Calculated properties

At the HSE06 hybrid DFT level, a (1 1 0)-oriented surface of orthorhombic Pd3Sr2 [Cmce] (9.7-Å-thick slab) (remark: doubtful: it includes the strain energy of another functional's geometry) shows a surface formation energy of 0.93 J/m².